Computed values

InGaZnO4 in a low-density amorphous state at 5.24 g/cm³, Ga atom (neighbours O at 1.87, 1.90, 1.90, 1.94 and 1.98 Å; nearest metal Ga at 2.69 Å; 4.98 Å from the defect) at an O vacancy holding one H (charge 0; as H on metal; the missing O was bonded to 1 In, 1 Ga and 1 Zn; nearest metals Ga at 1.9 Å, Zn at 2.3 Å, In at 2.3 Å, Zn at 2.7 Å and In at 3.2 Å) by HSE06 on r2SCAN geometries (remark: not checked against measurements; a learned potential made the glass; it may ionize in a larger cell; this method's Ga and In couplings were 30 to 70% too small in two measured radicals; the isotropic part lacks core polarization; this form is never the stable one in HSE06) -> isotropic average Tr(A)/3 of the ⁶⁹Ga hyperfine tensor 68.2 MHz, principal ⁶⁹Ga hyperfine coupling constant of smallest magnitude 65.2 MHz, intermediate-magnitude ⁶⁹Ga A-tensor principal component 65.6 MHz, largest-magnitude ⁶⁹Ga A-tensor principal component 73.8 MHz
amorphous Ga-Zn oxide (Ga:Zn = 5:1), Ga atom (neighbours O at 1.84, 1.85, 1.85 and 1.96 Å; nearest metal Ga at 3.04 Å; 4.51 Å from the defect) at an O vacancy (charge +1; the missing O was bonded to 3 Ga; nearest metals Ga at 1.6 Å, Ga at 2.0 Å, Ga at 2.1 Å, Zn at 3.1 Å and Ga at 3.1 Å) by r²SCAN (remark: not checked against measurements; a learned potential made the glass; this method's Ga and In couplings were 30 to 70% too small in two measured radicals; the isotropic part lacks core polarization; this form is never the stable one in HSE06) -> isotropic average Tr(A)/3 of the ⁶⁹Ga hyperfine tensor 121 MHz, principal ⁶⁹Ga hyperfine coupling constant of smallest magnitude 118 MHz, intermediate-magnitude ⁶⁹Ga A-tensor principal component 118 MHz, largest-magnitude ⁶⁹Ga A-tensor principal component 127 MHz
amorphous In-Ga-O with In:Ga = 1:5, Ga atom (neighbours O at 1.88, 1.88, 1.96 and 2.00 Å; nearest metal In at 3.00 Å; 2.04 Å from the defect) at an O vacancy (charge +1; the missing O was bonded to 1 In and 2 Ga; nearest metals In at 2.0 Å, Ga at 2.0 Å, Ga at 3.1 Å, Ga at 3.1 Å and Ga at 3.5 Å) by LAK on r2SCAN geometries (remark: not checked against measurements; a learned potential made the glass; the isotropic part lacks core polarization; this form is never the stable one in HSE06) -> isotropic average Tr(A)/3 of the ⁶⁹Ga hyperfine tensor 994 MHz, principal ⁶⁹Ga hyperfine coupling constant of smallest magnitude 951 MHz, intermediate-magnitude ⁶⁹Ga A-tensor principal component 952 MHz, largest-magnitude ⁶⁹Ga A-tensor principal component 1079 MHz
a-Ga2O3, Ga atom (neighbours O at 1.84, 1.87, 1.90, 2.00 and 2.10 Å; nearest metal Ga at 2.91 Å; 1.99 Å from the defect) at an O vacancy (charge +1; the missing O was bonded to 3 Ga; nearest metals Ga at 1.7 Å, Ga at 2.0 Å, Ga at 2.3 Å, Ga at 3.1 Å and Ga at 3.2 Å) by HSE06 on r2SCAN geometries (remark: not checked against measurements; a learned potential made the glass; this method's Ga and In couplings were 30 to 70% too small in two measured radicals; the isotropic part lacks core polarization; this form is never the stable one in HSE06) -> isotropic average Tr(A)/3 of the ⁶⁹Ga hyperfine tensor 74.0 MHz, principal ⁶⁹Ga hyperfine coupling constant of smallest magnitude 64.0 MHz, intermediate-magnitude ⁶⁹Ga A-tensor principal component 65.0 MHz, largest-magnitude ⁶⁹Ga A-tensor principal component 94.0 MHz
amorphous Ga-Zn-O with Ga:Zn = 2:1, Ga atom (neighbours O at 1.89, 1.92, 1.94 and 2.03 Å; nearest metal Ga at 2.96 Å; 1.88 Å from the defect) with the most spin in its sphere at an O vacancy (charge +1; the missing O was bonded to 3 Ga; nearest metals Ga at 1.6 Å, Ga at 1.8 Å, Ga at 1.9 Å, Ga at 3.3 Å and Zn at 3.5 Å) by HSE06 on r2SCAN geometries (remark: not checked against measurements; a learned potential made the glass; it may ionize in a larger cell; this method's Ga and In couplings were 30 to 70% too small in two measured radicals; the isotropic part lacks core polarization; this form is never the stable one in HSE06) -> isotropic average Tr(A)/3 of the ⁶⁹Ga hyperfine tensor 1469 MHz, principal ⁶⁹Ga hyperfine coupling constant of smallest magnitude 1422 MHz, intermediate-magnitude ⁶⁹Ga A-tensor principal component 1425 MHz, largest-magnitude ⁶⁹Ga A-tensor principal component 1559 MHz
amorphous Ga-Zn-O with Ga:Zn = 1:1, Ga atom (neighbours O at 1.83, 1.83, 1.85 and 1.87 Å; nearest metal Ga at 2.77 Å; 4.59 Å from the defect) at an O vacancy (charge +1; the missing O was bonded to 2 Ga and 1 Zn; nearest metals Ga at 1.8 Å, Zn at 2.0 Å, Ga at 2.7 Å, Ga at 3.5 Å and Ga at 3.6 Å) by HSE06 on r2SCAN geometries (remark: not checked against measurements; a learned potential made the glass; this method's Ga and In couplings were 30 to 70% too small in two measured radicals; the isotropic part lacks core polarization; this form is never the stable one in HSE06) -> isotropic average Tr(A)/3 of the ⁶⁹Ga hyperfine tensor 18.0 MHz, principal ⁶⁹Ga hyperfine coupling constant of smallest magnitude 16.8 MHz, intermediate-magnitude ⁶⁹Ga A-tensor principal component 17.2 MHz, largest-magnitude ⁶⁹Ga A-tensor principal component 20.1 MHz
a-In–Ga–Zn–O with cation ratio In:Ga:Zn = 1:1:4, Ga atom (neighbours O at 1.92, 1.94, 1.94 and 2.03 Å; nearest metal Zn at 2.80 Å; 1.77 Å from the defect) with the most spin in its sphere at an O vacancy (charge +1; the missing O was bonded to 1 In, 1 Ga and 2 Zn; nearest metals Ga at 1.8 Å, Zn at 2.2 Å, In at 2.5 Å, Zn at 2.6 Å and Zn at 3.2 Å) by r²SCAN (remark: not checked against measurements; a learned potential made the glass; this method's Ga and In couplings were 30 to 70% too small in two measured radicals; the isotropic part lacks core polarization; this form is never the stable one in HSE06) -> isotropic average Tr(A)/3 of the ⁶⁹Ga hyperfine tensor 1650 MHz, principal ⁶⁹Ga hyperfine coupling constant of smallest magnitude 1599 MHz, intermediate-magnitude ⁶⁹Ga A-tensor principal component 1602 MHz, largest-magnitude ⁶⁹Ga A-tensor principal component 1749 MHz
amorphous Ga-Zn-O with Ga:Zn = 1:2, Ga atom (neighbours O at 1.86, 1.88 and 1.94 Å; nearest metal Zn at 3.17 Å; 1.72 Å from the defect) with the most spin in its sphere at an O vacancy (charge +1; the missing O was bonded to 2 Ga and 2 Zn; nearest metals Ga at 1.7 Å, Zn at 2.4 Å, Zn at 2.7 Å, Ga at 2.9 Å and Zn at 3.3 Å) by HSE06 on r2SCAN geometries (remark: not checked against measurements; a learned potential made the glass; it may ionize in a larger cell; this method's Ga and In couplings were 30 to 70% too small in two measured radicals; the isotropic part lacks core polarization; this form is never the stable one in HSE06) -> isotropic average Tr(A)/3 of the ⁶⁹Ga hyperfine tensor 3778 MHz, principal ⁶⁹Ga hyperfine coupling constant of smallest magnitude 3701 MHz, intermediate-magnitude ⁶⁹Ga A-tensor principal component 3702 MHz, largest-magnitude ⁶⁹Ga A-tensor principal component 3931 MHz